| formula | space group | case | theory | remark | result |
|---|---|---|---|---|---|
| tetragonal Cs$_2$CuAuCl$_2$Br$_4$ | I4/mmm | [100] axis strained uniaxially by -1% | HSE | - | c 11.24 Å; density 4.545 g cm⁻³; nearest-neighbor distance averaged over all atoms 2.650 Å; shortest center-to-vertex distance in the Br coordination polyhedron 2.459 Å; maximum distance from Br to its first-shell neighbors 3.001 Å; avg. transverse strain ε$_T$ 0.366 % |
| trigonal MnRe$_2$O$_8$ (manganese perrhenate) | P$\bar{3}$m1 | +1.5% biaxial strain in (0001), no Poisson relaxation | rVV10 | not the ground state | largest local spin magnetic moment μ$_{spin}$ 4.194 μB; energy relative to the unstrained structure 2.248 meV per atom; mean biaxial stress (tension positive) 1.422 GPa |